Simulation summary

Calculations on Ga-site-doped GaN (P63mc, [Be]/([Be]+[Ga]) = 6.25%, N_Be = 2.7×10²¹ cm⁻³) (periodic dopants in the neutral charge state, lattice vectors of the r2SCAN-relaxed undoped host, spin-orbit effects omitted) with DFT-r2SCAN (remark: not checked against measurements) yield a number of free holes per dopant of 1.
With harmonic transition-state theory on RPBE//rev-vdW-DF2, we obtain for the reaction Ru(cymene)(tmm)* → Ru(cyclo[C(C(CH3)2)CHCHC(CH3)CHCH])(tmm)* + H* on Ru(0001) precovered with 5.0 H per nm² (1.59 nm² cell, cymene: p-cymene, tmm: trimethylenemethane) (remark: the search may have missed a lower arrangement of the layer; any barrier to entering the layer is left out; may be too fast, as any rise to the separated fragments isn't counted) a log10 of the reaction probability per collision from the gas (300 °C, if the layer doesn't block it) of -18.4.
With LAK + Boltzmann transport with a constant relaxation time, we obtain for Mg<sub>3</sub>Au in P-3c1, trigonal (r2SCAN-optimized geometry) (remark: the same calculation in r2SCAN missed its lab check on Hall coefficients for a constant mean free path; a component's sign depends on the scattering that is assumed) an ordinary weak-field Hall coefficient at 295 K (negative if electron-like) (field along a) of 1.59 ×10⁻¹⁰ m³/C, an ordinary weak-field Hall coefficient at 295 K (negative if electron-like) (field along c) of 0.092 ×10⁻¹⁰ m³/C and an ordinary weak-field Hall coefficient at 295 K (negative if electron-like) (averaged over directions) of 1.09 ×10⁻¹⁰ m³/C.
Calculations on the dissociation of adsorbed SiH<sub>2</sub>Cl<sub>2</sub> into adsorbed SiH<sub>2</sub>Cl and Cl on Rh(111) with rev-vdW-DF2 (remark: this method missed its lab check; it probably has a faster way to split; only an estimate, as no saddle converged; a reactant or product has no intact minimum) yield an energy of the transition state relative to the gas-phase reactant of -0.42 eV.
Calculations on AlN (wurtzite), Gd content 4.17% of cation sites (fully relaxed Al<sub>46</sub>Gd<sub>2</sub>N<sub>48</sub> supercell, one special quasi-random structure) with DFT-PBEsol (remark: the same calculation in r2SCAN+rVV10 missed its lab check) yield an electromechanical coupling kt² of 8.0 %.
With PBEsol on HSE06 geometries, we obtain for the Ge<sub>Si</sub>-Zn<sub>Si</sub> complex in Si (charge 0, spin 1, about Cs symmetry, nucleus: Si with 3 Si at 2.35 to 2.36 Å and 1 Ge at 2.40 Å, 2.4 Å from the atom with the most spin, mean of 2 alike) (remark: the ground state is unsure; the isotropic part lacks core polarization) an isotropic ²⁹Si hyperfine coupling a of -2.33 MHz and an axial ²⁹Si hyperfine coupling b (A∥ = a + 2b) of -2.18 MHz.
Calculations on PH<sub>3</sub> adsorbate on non-crystalline SiO<sub>2</sub> with an areal density of 4.1 OH groups per nm² (molecular adsorption, coverage 0.69 nm⁻²) with RPA+rSE@PBEsol//r2SCAN+rVV10 (remark: not checked against measurements; one small patch, and a learned potential made the glass; the surface is metastable, as it has a lower form) yield an adsorption energy (negative if bound) of -0.45 eV.
With transition-state theory on optB88-vdW//r2SCAN+rVV10, we obtain for the reaction NH2* + triazole → C2H2N3* + NH3 (triazole = 1,2,4-triazole) on amorphous Si<sub>3</sub>N<sub>4</sub> film surface with NH<sub>2</sub> and NH site densities of 4.3 and 4.3 nm⁻², respectively (in-plane cell area 1.16 nm², pressure of the gas 10 Pa) (remark: r2SCAN+rVV10 missed its lab check on sticking probabilities; a lower path may exist; its edge-sharing tetrahedra may be unusually reactive; one patch of a glass that a learned potential made; the slab has a lower form) a log10 of the net rate per site in s⁻¹, ignoring competing reactions (150 °C) of -4.3, a log10 of the net rate per site in s⁻¹, ignoring competing reactions (250 °C) of -3.4, a log10 of the net rate per site in s⁻¹, ignoring competing reactions (350 °C) of -3.0 and a log10 of the net rate per site in s⁻¹, ignoring competing reactions (450 °C) of -2.6.
Calculations on a S<sub>F</sub> center in cubic CaF<sub>2</sub> with DFT-r2SCAN yield a unpaired electrons (charge +5) of 0.0, a unpaired electrons (charge +3) of 0.0, a unpaired electrons (charge +2) of 1, a unpaired electrons (charge +1) of 0.0, a unpaired electrons (charge 0) of 1 and a unpaired electrons (charge -1) of 0.0.
With optB88-vdW//r2SCAN+rVV10, we obtain for H2O adsorbed on a full inhibitor layer of acetic acid (bound by AcOH + OH* → C2H3O2* + H2O; 5.6 per nm²) on Cu2O(100) with 5.6 bridging OH per nm² (a model of copper's native oxide) (1.43 nm² cell) (remark: r2SCAN+rVV10 missed its lab check on layers' densities and losses; the reference surface relaxed to a lower form) a molecular adsorption energy (negative if bound) of -0.38 eV.
With r2SCAN + Boltzmann transport with a constant mean free path, we obtain for RbAu5 in P6/mmm (r2SCAN structure) (remark: this method missed its lab check) an apparent carrier density from the size of the mean Hall coefficient at 295 K of 3.65 ×10²² cm⁻³ and a Hall mobility at 295 K per nm of mean free path of 0.895 cm²/(V s).
Calculations on the Σ3 (55-4)/(-1-18)[1-10] asymmetric tilt grain boundary in bcc Mo with DFT-r2SCAN (remark: this method missed its lab check) yield a grain boundary energy of 1.198 J/m² and an excess volume per area of 0.13 Å.